Calculated properties

gaseous Ti(C5Me5)(OMe), name: methoxo(pentamethylcyclopentadienyl)titanium / B2GP-PLYP-D3(BJ)//ωB97X-D3(BJ) (remark: not checked against measurements) / vertical ionization energy: 5.50 eV / adiabatic ionization energy: 5.42 eV
gaseous TiH(NHMe)3, name: hydridotris(methylamido)titanium / B2GP-PLYP-D3(BJ)//ωB97X-D3(BJ) (remark: not checked against measurements) / vertical ionization energy: 8.65 eV / adiabatic ionization energy (the cation is rearranged): 6.38 eV / adiabatic electron affinity: 0.14 eV / anion vertical detachment energy: 0.67 eV
gaseous Al(OH)3, name: trihydroxoaluminium / B2GP-PLYP-D3(BJ)//ωB97X-D3(BJ) (remark: not checked against measurements) / vertical ionization energy: 12.15 eV / adiabatic ionization energy: 11.01 eV
gaseous SbH2(NHMe), name: dihydrido(methylamido)antimony / r2SCAN-D4//ωB97X-D3(BJ) (remark: not checked against measurements) / vertical ionization energy: 8.66 eV / adiabatic ionization energy: 7.82 eV
gaseous WS2, name: tungsten disulfide / ωB97M-V//ωB97X-D3(BJ) (remark: not checked against measurements; a ground state's spin is unsure) / vertical ionization energy: 8.29 eV / adiabatic ionization energy: 8.11 eV / vertical electron affinity: 2.28 eV / adiabatic electron affinity: 2.59 eV
gaseous AsOBr, name: bromooxoarsenic / PBE0-D3(BJ)//ωB97X-D3(BJ) (remark: not checked against measurements) / vertical ionization energy: 10.52 eV / adiabatic ionization energy: 10.32 eV / vertical electron affinity: 1.60 eV / adiabatic electron affinity: 1.88 eV / anion vertical detachment energy: 2.09 eV
gaseous SnMeCl2, name: dichloro(methyl)tin / ωB97M-V//ωB97X-D3(BJ) (remark: not checked against measurements) / vertical ionization energy: 8.77 eV / adiabatic ionization energy: 7.78 eV / vertical electron affinity: 2.42 eV / adiabatic electron affinity: 3.13 eV / anion vertical detachment energy: 3.56 eV
gaseous PdO(OH), name: hydroxooxopalladium / B2GP-PLYP-D3(BJ)//ωB97X-D3(BJ) (remark: not checked against measurements) / vertical ionization energy: 10.26 eV / adiabatic ionization energy: 10.13 eV / vertical electron affinity: 3.08 eV / adiabatic electron affinity: 3.19 eV / anion vertical detachment energy: 3.28 eV
gaseous PMe2(NHtBu), name: (tert-butylamino)dimethylphosphine / PBE0-D3(BJ)//ωB97X-D3(BJ) (remark: not checked against measurements) / vertical ionization energy: 8.22 eV / adiabatic ionization energy: 7.00 eV
gaseous Si(NH2)(NMe2)3, name: aminotris(dimethylamino)silane / ωB97M-V//ωB97X-D3(BJ) (remark: not checked against measurements) / vertical ionization energy: 7.91 eV / adiabatic ionization energy: 7.24 eV
gaseous Bi(OMe)2, name: dimethoxobismuth / ωB97M-V//ωB97X-D3(BJ) (remark: not checked against measurements) / vertical ionization energy: 7.66 eV / adiabatic ionization energy: 7.19 eV / vertical electron affinity: 1.24 eV / adiabatic electron affinity: 1.55 eV / anion vertical detachment energy: 1.65 eV
gaseous InMe(SH), name: methyl(sulfanyl)indium / CCSD(T)//ωB97X-D3(BJ) (remark: not checked against measurements) / vertical ionization energy: 7.44 eV / adiabatic ionization energy: 6.55 eV / vertical electron affinity: 1.49 eV / adiabatic electron affinity: 1.97 eV / anion vertical detachment energy: 2.21 eV
gaseous CF2Cl2, name: dichlorodifluoromethane / ωB97M-V//ωB97X-D3(BJ) / vertical ionization energy: 12.11 eV / adiabatic ionization energy: 11.60 eV
gaseous TeHCl, name: chlorohydridotellurium / r2SCAN-D4//ωB97X-D3(BJ) (remark: not checked against measurements) / vertical ionization energy: 8.82 eV / adiabatic ionization energy: 8.79 eV / vertical electron affinity: 0.77 eV / anion vertical detachment energy: 2.74 eV
gaseous PtO(OH), name: hydroxooxoplatinum / B2GP-PLYP-D3(BJ)//ωB97X-D3(BJ) (remark: not checked against measurements; spin-contaminated) / vertical ionization energy: 10.72 eV / vertical electron affinity: 2.52 eV / adiabatic electron affinity: 2.98 eV
gaseous Zn(OH), name: hydroxozinc / B2GP-PLYP-D3(BJ)//ωB97X-D3(BJ) (remark: not checked against measurements) / vertical ionization energy: 8.71 eV / adiabatic ionization energy: 8.66 eV / vertical electron affinity: 1.40 eV / adiabatic electron affinity: 1.51 eV / anion vertical detachment energy: 1.63 eV